According to r2SCAN + spin-orbit coupling, Ag2MgSnTe4 in #82 has a r2SCAN band gap with spin-orbit coupling of 0.50 eV. According to r2SCAN, Ti3Rh2Zn3 in #189 has a real relative permittivity (n² − k²) at 633 nm of -3.2 and an optical dielectric constant (imaginary part, 633 nm) of 28. At the r2SCAN level, Pr2AlGe6 in #12 shows a Ge–Ge nearest-neighbor distance of 2.48 Å, a distance between the nearest aluminum and germanium atoms of 2.55 Å and a distance between the nearest praseodymium and germanium atoms of 3.15 Å. According to r2SCAN, La4Ir2F in #227 has a volume of 29 Å³/atom. According to r2SCAN, Y2Co3Si5 in #15 has an EFG V_zz (Y) of -1.72 ×10²¹ V/m² and a (V_xx − V_yy)/V_zz at the Y site of 0.32. According to r2SCAN, TaMnPt2 in #123 has a site-resolved magnetic moment (Ta) of -0.72 μB and a site-resolved magnetic moment (Mn) of 3.11 μB. At the r2SCAN level, Na2CdGe2S6 in #9 shows a bulk modulus B_0 of 26 GPa. At the r2SCAN+rVV10 level, Tl2BaSnSe4 in #121 shows a density of states effective mass for electrons of 1.1 m0, a N_c at 300 K of 2.9e+19 cm^-3, a ΔE to next CB of 0.64 eV, a m_h* of 0.40 m0, a valence-band density-of-states effective mass of 0.42 m0 and a hole effective density of states (Nv) at 300 K of 6.9e+18 cm^-3.